Calculated properties

Within r2SCAN, indium zirconium nitride (InZr₄N₃) (P6₃/mmc) is found to have an intrinsic London penetration depth from r²SCAN, with any correction for spin-orbit coupling of 93 nm, a clean-limit coherence length (r2SCAN, with any SOC correction) of 1990 nm, a product λ⟨ω²⟩ of EPC constant and mean square phonon frequency in r2SCAN, with any SOC correction of 512 meV² and a r2SCAN logarithmically averaged phonon energy ħω_log, with the spin-orbit coupling correction if any of 27.6 meV.
Within r2SCAN, rock-salt lanthanum monosulphide (Fm3̄m) is found to have an intrinsic London penetration depth from r²SCAN, with any correction for spin-orbit coupling of 40 nm, a clean-limit coherence length of 2123 nm, a product λ⟨ω²⟩ of EPC constant and mean square phonon frequency in r2SCAN, with any SOC correction of 132 meV² and a r2SCAN logarithmically averaged phonon energy ħω_log, with the spin-orbit coupling correction if any of 14.5 meV.
Within r2SCAN, zirconium aluminum oxide (Zr₃AlO) (Cmcm) is found to have an intrinsic London penetration depth from r²SCAN, with any correction for spin-orbit coupling of 65 nm, a clean-limit coherence length (r2SCAN, with any SOC correction) of 897 nm, a product λ⟨ω²⟩ of EPC constant and mean square phonon frequency in r2SCAN, with any SOC correction of 276 meV² and a r2SCAN logarithmically averaged phonon energy ħω_log, with the spin-orbit coupling correction if any of 20.7 meV.
Ag4Ga (I4/m) was studied in r2SCAN, where its intrinsic London penetration depth from r²SCAN, with any correction for spin-orbit coupling equals 30 nm, its clean-limit coherence length (r2SCAN, with any SOC correction) equals 5037 nm, its product λ⟨ω²⟩ of EPC constant and mean square phonon frequency in r2SCAN, with any SOC correction equals 50 meV² and its electron-phonon-coupling-weighted log-average phonon energy equals 8.8 meV.
intermetallic Sc₂RuZn₃ (R3̄m) was studied in r2SCAN, where its intrinsic London penetration depth from r²SCAN, with any correction for spin-orbit coupling equals 51 nm, its clean-limit coherence length (r2SCAN, with any SOC correction) equals 1082 nm, its product λ⟨ω²⟩ of EPC constant and mean square phonon frequency in r2SCAN, with any SOC correction equals 134 meV² and its r2SCAN logarithmically averaged phonon energy ħω_log, with the spin-orbit coupling correction if any equals 15.5 meV.
Within r2SCAN, LaRhGa4 (Cmcm) is found to have an intrinsic London penetration depth from r²SCAN, with any correction for spin-orbit coupling of 54 nm, a clean-limit coherence length (r2SCAN, with any SOC correction) of 1782 nm, a product λ⟨ω²⟩ of EPC constant and mean square phonon frequency in r2SCAN, with any SOC correction of 82 meV² and a r2SCAN logarithmically averaged phonon energy ħω_log, with the spin-orbit coupling correction if any of 11.4 meV.
Within r2SCAN, scandium sulfide (Sc₅S₆) (C2/m) is found to have an intrinsic London penetration depth from r²SCAN, with any correction for spin-orbit coupling of 55 nm, a clean-limit coherence length (r2SCAN, with any SOC correction) of 1806 nm, a product λ⟨ω²⟩ of EPC constant and mean square phonon frequency in r2SCAN, with any SOC correction of 277 meV² and an electron-phonon-coupling-weighted log-average phonon energy of 24.2 meV.
MnP-type PdSi (Pnma) was studied in r2SCAN, where its intrinsic London penetration depth from r²SCAN, with any correction for spin-orbit coupling equals 42 nm, its clean-limit coherence length (r2SCAN, with any SOC correction) equals 6072 nm, its product λ⟨ω²⟩ of EPC constant and mean square phonon frequency in r2SCAN, with any SOC correction equals 178 meV² and its r2SCAN logarithmically averaged phonon energy ħω_log, with the spin-orbit coupling correction if any equals 16.9 meV.
Within r2SCAN, intermetallic Ba₂Zn (I4/mmm) is found to have an intrinsic London penetration depth from r²SCAN, with any correction for spin-orbit coupling of 68 nm, a clean-limit coherence length (r2SCAN, with any SOC correction) of 703 nm, a λ × mean-squared phonon energy of 36.4 meV² and a r2SCAN logarithmically averaged phonon energy ħω_log, with the spin-orbit coupling correction if any of 7.5 meV.
Within r2SCAN, lanthanum nickel silicide (LaNiSi₂) (Cmcm) is found to have an intrinsic London penetration depth from r²SCAN, with any correction for spin-orbit coupling of 54 nm, a clean-limit coherence length (r2SCAN, with any SOC correction) of 1148 nm, a product λ⟨ω²⟩ of EPC constant and mean square phonon frequency in r2SCAN, with any SOC correction of 274 meV² and a r2SCAN logarithmically averaged phonon energy ħω_log, with the spin-orbit coupling correction if any of 21.6 meV.
Within r2SCAN, Sc2N (R-3m) is found to have an intrinsic London penetration depth from r²SCAN, with any correction for spin-orbit coupling of 66 nm, a clean-limit coherence length (r2SCAN, with any SOC correction) of 761 nm, a product λ⟨ω²⟩ of EPC constant and mean square phonon frequency in r2SCAN, with any SOC correction of 547 meV² and a r2SCAN logarithmically averaged phonon energy ħω_log, with the spin-orbit coupling correction if any of 32.1 meV.
Within r2SCAN, Zr₅Si₃N (P6₃/mcm) is found to have an intrinsic London penetration depth from r²SCAN, with any correction for spin-orbit coupling of 89 nm, a clean-limit coherence length (r2SCAN, with any SOC correction) of 684 nm, a product λ⟨ω²⟩ of EPC constant and mean square phonon frequency in r2SCAN, with any SOC correction of 207 meV², a r2SCAN logarithmically averaged phonon energy ħω_log, with the spin-orbit coupling correction if any of 13.8 meV and a μ₀H_c(0 K) of 4 mT.